First-principles data

When AlScCdO₄ (R3m) is calculated with PBEsol, the CBM effective mass is 0.32 m_0.

When B₆N₅P (Cm) (+2.4% biaxial strain in the (001) plane) is calculated with GLLB-SC, the CBM effective mass is 0.51 m_0.

When Ge₂SSe (Pmn2₁) (-0.5% biaxial strain in the (010) plane) is calculated with rev-vdW-DF2, the CBM effective mass is 0.28 m_0.

We ran PBEsol on RbCuMnS2 (I-4m2) and found that its CBM effective mass is 0.86 m_0.

We ran r²SCAN on Li2TaNbO6 (C2) and found that its CBM effective mass is 1.80 m_0.

We ran r²SCAN on Ca₂H₃PO₆ (P6̄2m) (+1.2% uniaxial strain along [0001]) and found that its CBM effective mass is 0.59 m_0.

We ran PBE on Na₂H₄NiSe₂O₁₀ (P1̄) (+2% biaxial strain in the (100) plane) (remark: doubtful: the differences between the cells may be largely numerical noise or rounding) and found that its CBM effective mass is 4.67 m_0.

We ran rSCAN on NbOCl₃ (P4₂/mnm) (at 4.5 GPa) and found that its CBM effective mass is 0.97 m_0.

We ran PBEsol on Zn₅S₄Se (R3m) and found that its CBM effective mass is 0.15 m_0.

When MoSeTe (P6̄m2) is calculated with r²SCAN, the CBM effective mass is 0.71 m_0.

We ran r²SCAN on SnGe₂SiO₈ (Pmm2) and found that its CBM effective mass is 0.28 m_0.

We ran PBE on Ta₃SbO₁₀ (Pmm2) and found that its CBM effective mass is 0.62 m_0.

When V₂CdBa₃O₉ (P3̄m1) is calculated with PBE, the CBM effective mass is 1.61 m_0.

When In2Al3P2As3 (R3m) (-1% biaxial strain in the (11-20) plane) is calculated with PBEsol, the CBM effective mass is 0.36 m_0.

We ran r²SCAN on AlScY₂O₆ (I4/m) (at 4 GPa) and found that its CBM effective mass is 0.78 m_0.

When MgTiO3 (C2/m) is calculated with PBEsol (remark: doubtful), the CBM effective mass is 4.89 m_0.

We ran PBE on TiZnLi₂O₄ (P6̄m2) (remark: doubtful) and found that its CBM effective mass is 0.95 m_0.

We ran r²SCAN on Zr₃HfS₈ (P4̄3m) and found that its CBM effective mass is 0.46 m_0.

We ran PBEsol+D3(BJ) on Mg2InAl3O8 (Cm) (-0.8% biaxial strain in the (100) plane) and found that its CBM effective mass is 0.34 m_0.

When AlGa₃As₄ (Pm) (+3% shear strain between [001] and [100]) is calculated with PBE, the CBM effective mass is 0.04 m_0.

We ran PBE on HfFe₂BaO₆ (R3) (remark: doubtful) and found that its CBM effective mass is 7.47 m_0.

When GaInS₂ (P6₃mc) is calculated with PBE+D3(BJ), the CBM effective mass is 0.17 m_0.

When Sn₃N₄ (P31c) is calculated with LDA, the CBM effective mass is 0.11 m_0.

We ran PBE on AlGa₃P₃As (Cm) (+3% biaxial strain in the (010) plane, other dimensions held) and found that its CBM effective mass is 0.07 m_0.